According to SOGGA11, ordered Cd0.75Hg0.25S0.25Te0.75 (P3m1) (-1.5% uniaxial strain parallel to [11-20]) (remark: without LO-TO splitting) has a top zone-centre optical mode of 256 cm^-1.
According to PET-OMat-S (machine-learned potential), ordered Hg0.2Zn0.8Se0.6Te0.4 (Imm2) (remark: without LO-TO splitting) has a top zone-centre optical mode of 207 cm^-1.
According to rVV10, AuF (I4/mmm) (remark: without LO-TO splitting) has a top zone-centre optical mode of 210 cm^-1.
At the PBEsol level, ordered Cd0.2Hg0.6Zn0.2Se (Imm2) (external pressure of 4 GPa) (remark: without LO-TO splitting) shows a top zone-centre optical mode of 226 cm^-1.
According to r2SCAN+D3(BJ)-ATM, Mg2SO (Cmmm) (+1.8% [010]/[100] shear strain) (remark: without LO-TO splitting) has a top zone-centre optical mode of 556 cm^-1.
According to PET-OMat-S+D3(BJ) (machine-learned potential), ScBr2Cl (P1) (remark: without LO-TO splitting) has a top zone-centre optical mode of 322 cm^-1.
According to PBEsol, BaMgAl (I4/mmm) (uniaxial ε_[110] = +2%, ε⊥ = 0) (remark: without LO-TO splitting) has a top zone-centre optical mode of 287 cm^-1.
According to PBEsol, YZrB4 (P6/mmm) (remark: without LO-TO splitting) has a top zone-centre optical mode of 746 cm^-1.
At the rVV10 level, PdSiS3 (C2/m) (-0.75% uniaxial strain parallel to [010]) (remark: without LO-TO splitting) shows a top zone-centre optical mode of 539 cm^-1.
At the PBEsol level, Ir3Zn (Cmmm) (remark: without LO-TO splitting) shows a top zone-centre optical mode of 217 cm^-1.
According to PBEsol, Sc3AlSi2 (Immm) (+3.38% [100]/[010] shear strain) (remark: without LO-TO splitting) has a top zone-centre optical mode of 391 cm^-1.
At the PBEsol level, Y3Rh2Ag (P4/mmm) (+1.5% biaxial strain in the (001) plane) (remark: without LO-TO splitting) shows a top zone-centre optical mode of 198 cm^-1.